Simulation summary

* TS of the protolysis WF6(g) + (CH3)2NNH2(g) → W(CH3N(CH3)NH)F5(g) + HF(g), on the S = 0 spin surface: ωB97X-D3(BJ) absolute value of the imaginary frequency 838 1/cm, Hirshfeld partial charge summed over the first reactant's atoms -0.43 e
* the transition state of the gas-phase ligand exchange Ru(C2H5)Cp(CO)2 + SiCl4 → RuCpCl(CO)2 + SiCl3CH2CH3, singlet path: ωB97X-D3(BJ) absolute value of the imaginary frequency 138 1/cm, Hirshfeld partial charge summed over the first reactant's atoms 0.53 e
* transition state of the gas-phase protolysis Mo(CH2CHCH2)Cp(CO)2 + HCOOH → Mo(HCOO)Cp(CO)2 + CH3CHCH2, on the S = 0 spin surface: ωB97X-D3(BJ) absolute value of the imaginary frequency 437 1/cm, Mo–H bond length (additional bond between the reactants) 2.10 Å, bond order (Mayer) of the additional Mo···H bonding interaction between the reactants 0.20, Hirshfeld partial charge summed over the first reactant's atoms 0.51 e
* the transition state of the gas-phase reaction HfI4 + Si(OH)3(Si(OH)3) → Hf(Si(OH)3)I3 + SiI(OH)3, singlet path; second reactant: a molecular model of an oxygen vacancy, which is an Si-Si bond; surface modeled: silica: ωB97X-D3(BJ) (remark: another of the model's groups binds in the highest saddle, which may lie too low) absolute value of the imaginary frequency 123 1/cm, Hf–O bond length for the shorter additional bond between the two reactants 2.22 Å, Hf–O Mayer bond order (shorter extra bond linking the reactants) 0.45, d(Hf–O) of the longer extra bond linking the two reactants 2.36 Å, MBO(Hf–O) for the longer additional inter-reactant bond 0.31, Hirshfeld partial charge summed over the first reactant's atoms -0.19 e
* the transition state of the gas-phase abstraction IrF6 + H → IrF5 + HF, triplet path: ωB97X-D3(BJ) (remark: spin-contaminated) absolute value of the imaginary frequency 460 1/cm, Hirshfeld partial charge summed over the first reactant's atoms -0.06 e, sum of atomic spin populations over the first reactant 2.84
* activated complex in the gas-phase reaction between HfI4 and Si(OSiH3)3 yielding HfI3 and SiI(OSiH3)3, doublet path; second reactant: a molecular model of an E′ centre, which is a threefold Si with an unpaired electron; surface modeled: silica: ωB97X-D3(BJ) (remark: another of the model's groups binds in the highest saddle, which may lie too low) absolute value of the imaginary frequency 426 1/cm, Hf–O bond length (additional bond between the reactants) 2.31 Å, bond order (Mayer) of the additional Hf···O bonding interaction between the reactants 0.29, Hf–Si bond length (additional bond between the reactants) 3.42 Å, bond order (Mayer) of the additional Hf···Si bonding interaction between the reactants 0.18, Hirshfeld partial charge summed over the first reactant's atoms -0.07 e
* the transition state of the gas-phase reaction Si(CH3)3(NHSi(CH3)3) + SiH(NH2)3 → SiH(CH3)3 + Si(CH3)3(NHSi(NH2)3), singlet path; second reactant: a molecular model of a hydride on nitride; surface modeled: silicon nitride: ωB97X-D3(BJ) absolute value of the imaginary frequency 168 1/cm, Hirshfeld partial charge summed over the first reactant's atoms -0.01 e
* the transition state of the gas-phase protolysis Al(CH3)2Cl + N2H4 → Al(NH2NH)(CH3)Cl + CH4, singlet path: ωB97X-D3(BJ) absolute value of the imaginary frequency 1483 1/cm, Al–H bond length (additional bond between the reactants) 1.77 Å, bond order (Mayer) of the additional Al···H bonding interaction between the reactants 0.19, Hirshfeld partial charge summed over the first reactant's atoms -0.05 e
* the transition state of the gas-phase oxidative addition Co(CO)3 + NH3 → CoH(NH2)(CO)3, doublet path: ωB97X-D3(BJ) absolute value of the imaginary frequency 988 1/cm, Hirshfeld partial charge summed over the first reactant's atoms 0.07 e, sum of atomic spin populations over the first reactant 0.93
* the transition state of the gas-phase silylation Si(OCH3)4 + SiH4 → CH3OSi(OCH3)(SiH3)OCH3 + CH3OH, singlet path: ωB97X-D3(BJ) absolute value of the imaginary frequency 491 1/cm, Hirshfeld partial charge summed over the first reactant's atoms 0.15 e
* gas-phase ligand-exchange TS for WF6 + Si2H6 → WHF5 + SiH3SiH2F, on the S = 0 spin surface: ωB97X-D3(BJ) absolute value of the imaginary frequency 244 1/cm, W–Si bond length (additional bond between the reactants) 3.05 Å, bond order (Mayer) of the additional W···Si bonding interaction between the reactants 0.17, Hirshfeld partial charge summed over the first reactant's atoms -0.08 e
* transition state of the gas-phase reaction Si(CH3)3(N(CH3)2) + C6H5OH → Si(CH3)3(OC6H5) + HN(CH3)2, singlet path; second reactant: a molecular model of a phenolic hydroxyl; surface modeled: an oxidised carbon mask, or a resist: ωB97X-D3(BJ) absolute value of the imaginary frequency 102 1/cm, Hirshfeld partial charge summed over the first reactant's atoms 0.33 e
* TS structure for the gas-phase reaction between WF6 and Si(OOH)(OSiH3)3 forming W(OOSi(OSiH3)3)F5 with loss of HF, singlet path; second reactant: a molecular model of a hydroperoxide; surface modeled: silica: ωB97X-D3(BJ) absolute value of the imaginary frequency 274 1/cm, Hirshfeld partial charge summed over the first reactant's atoms 0.00 e
* transition state of the gas-phase oxidative addition Mo(CH2CHCH2)Cp(CO) + H2 → MoH2(CH2CHCH2)Cp(CO), step 2 of 2 on the singlet surface: ωB97X-D3(BJ) absolute value of the imaginary frequency 509 1/cm, Hirshfeld partial charge summed over the first reactant's atoms 0.06 e
* transition state of the gas-phase oxidative addition Ir(acac)(CO)2 + SiH4 → IrH(SiH3)(acac)(CO)2, singlet path; acac: acetylacetonate: ωB97X-D3(BJ) absolute value of the imaginary frequency 189 1/cm, Hirshfeld partial charge summed over the first reactant's atoms 0.03 e
* transition state of the gas-phase silylation Ti(N(CH3)2)3Cp + Si2H6 → Ti(N(CH3)2)2(SiH3)Cp + SiH3N(CH3)2, on the S = 0 spin surface: ωB97X-D3(BJ) absolute value of the imaginary frequency 173 1/cm, Ti–Si bond length (additional bond between the reactants) 3.04 Å, bond order (Mayer) of the additional Ti···Si bonding interaction between the reactants 0.19, Hirshfeld partial charge summed over the first reactant's atoms 0.22 e
* the transition state of the gas-phase ligand exchange Pt(CH3)2(cod) + Si2H6 → PtH(CH3)(cod) + CH3SiH2SiH3, singlet path, step 1 of 2; cod: 1,5-cyclooctadiene: ωB97X-D3(BJ) absolute value of the imaginary frequency 92 1/cm, Pt–Si bond length (additional bond between the reactants) 2.70 Å, bond order (Mayer) of the additional Pt···Si bonding interaction between the reactants 0.29, Hirshfeld partial charge summed over the first reactant's atoms 0.08 e
* gas-phase ligand-exchange TS for CuCl + AlH(CH3)2 → CuH + Al(CH3)2Cl, step 1 of 2 on the singlet surface: ωB97X-D3(BJ) absolute value of the imaginary frequency 134 1/cm, Cu–Al bond length (additional bond between the reactants) 2.37 Å, bond order (Mayer) of the additional Cu···Al bonding interaction between the reactants 0.22, Cu–C bond length (additional bond between the reactants) 2.18 Å, bond order (Mayer) of the additional Cu···C bonding interaction between the reactants 0.39, Cu–H bond length (additional bond between the reactants) 2.01 Å
* gas-phase ligand-exchange TS for Nb(CH3O)5 + SiH2Cl2 → Nb(CH3O)4Cl + SiH2ClOCH3, step 1 of 2 on the singlet surface: ωB97X-D3(BJ) absolute value of the imaginary frequency 38 1/cm, Hirshfeld partial charge summed over the first reactant's atoms 0.01 e
* transition state of the gas-phase ligand exchange Zn(CH3)2 + Zn(C2H5)2 → Zn(C2H5)(CH3) + Zn(C2H5)(CH3), on the S = 0 spin surface: ωB97X-D3(BJ) absolute value of the imaginary frequency 44 1/cm, Hirshfeld partial charge summed over the first reactant's atoms -0.01 e
* gas-phase ligand-exchange TS for RhCl3 + Al(C2H5)3 → Rh(C2H5)Cl2 + Al(C2H5)2Cl, step 2 of 2 on the singlet surface: ωB97X-D3(BJ) absolute value of the imaginary frequency 146 1/cm, Rh–Al bond length (additional bond between the reactants) 2.54 Å, bond order (Mayer) of the additional Rh···Al bonding interaction between the reactants 0.34, Rh–C bond length for the shorter additional bond between the two reactants 2.36 Å, Rh–C Mayer bond order (shorter extra bond linking the reactants) 0.39, d(Rh–C) of the longer extra bond linking the two reactants 2.62 Å
* gas-phase ligand-exchange TS for ZrCl4 + Zn(C2H5)2 → Zr(C2H5)Cl3 + Zn(C2H5)Cl, on the S = 0 spin surface: ωB97X-D3(BJ) absolute value of the imaginary frequency 26 1/cm, Zr–H bond length (additional bond between the reactants) 2.30 Å, bond order (Mayer) of the additional Zr···H bonding interaction between the reactants 0.13, Hirshfeld partial charge summed over the first reactant's atoms -0.12 e
* gas-phase protonolysis TS for SiH2Cl2 + HCOOH → SiH2ClOCHO + HCl, on the S = 0 spin surface: ωB97X-D3(BJ) absolute value of the imaginary frequency 148 1/cm, Hirshfeld partial charge summed over the first reactant's atoms -0.24 e
* transition state of the gas-phase protolysis Ni(CH2CHCH2)Cp + HI → Ni(CH2CHCH2)I + CpH, on the S = 0 spin surface: ωB97X-D3(BJ) absolute value of the imaginary frequency 1000 1/cm, Hirshfeld partial charge summed over the first reactant's atoms 0.36 e
* gas-phase ligand-exchange TS for Ga(CH3)3 + Si2H6 → GaH(CH3)2 + CH3SiH2SiH3, on the S = 0 spin surface: ωB97X-D3(BJ) absolute value of the imaginary frequency 369 1/cm, Ga–Si bond length (additional bond between the reactants) 2.63 Å, bond order (Mayer) of the additional Ga···Si bonding interaction between the reactants 0.28, Hirshfeld partial charge summed over the first reactant's atoms 0.07 e
* transition state of the gas-phase protolysis Ir(acac)(CO)2 + N2H4 → Ir(NH2NH)(CO)2 + Hacac, singlet path; Hacac: acetylacetone (enol), acac: acetylacetonate: ωB97X-D3(BJ) absolute value of the imaginary frequency 109 1/cm, Ir–H bond length (additional bond between the reactants) 2.23 Å, bond order (Mayer) of the additional Ir···H bonding interaction between the reactants 0.18, Hirshfeld partial charge summed over the first reactant's atoms 0.06 e
* the transition state of the gas-phase abstraction Ir(MeCp)(chd) + CH3 → Ir(cyclo[C(CH2)CHCHCHCH])(chd) + CH4, doublet path; chd: 1,3-cyclohexadiene: ωB97X-D3(BJ) absolute value of the imaginary frequency 1786 1/cm, Hirshfeld partial charge summed over the first reactant's atoms 0.01 e, sum of atomic spin populations over the first reactant 0.48
* transition state of the gas-phase silylation Rh(EtCp)(CO)2 + SiH4 → Rh(SiH3)(CO)2 + EtCpH, singlet path; EtCpH: 1-ethylcyclopentadiene: ωB97X-D3(BJ) absolute value of the imaginary frequency 986 1/cm, Rh–H bond length (additional bond between the reactants) 1.71 Å, bond order (Mayer) of the additional Rh···H bonding interaction between the reactants 0.42, Hirshfeld partial charge summed over the first reactant's atoms 0.08 e
* oxidative addition (OA) saddle point of the gas-phase reaction PtCl2(CO) + H2 → PtH2Cl2(CO), step 2 of 2 on the singlet surface: ωB97X-D3(BJ) absolute value of the imaginary frequency 573 1/cm, Hirshfeld partial charge summed over the first reactant's atoms -0.09 e
* gas-phase protonolysis TS for Ti(CH3)Cl3 + HCl → TiCl4 + CH4, on the S = 0 spin surface: ωB97X-D3(BJ) absolute value of the imaginary frequency 611 1/cm, Hirshfeld partial charge summed over the first reactant's atoms -0.03 e
* saddle point for the gas-phase OsO4 + H2 → OsO2(OH)2 addition, on the S = 0 spin surface: ωB97X-D3(BJ) absolute value of the imaginary frequency 1189 1/cm, Hirshfeld partial charge summed over the first reactant's atoms -0.08 e
* the transition state of the gas-phase ligand exchange MoCl4 + SiH2Cl2 → MoHCl3 + SiHCl3, triplet path: ωB97X-V absolute value of the imaginary frequency 132 1/cm, Mo–Cl bond length (additional bond between the reactants) 2.75 Å, bond order (Mayer) of the additional Mo···Cl bonding interaction between the reactants 0.31, Mo–Si bond length (additional bond between the reactants) 2.82 Å, bond order (Mayer) of the additional Mo···Si bonding interaction between the reactants 0.27, Hirshfeld partial charge summed over the first reactant's atoms -0.09 e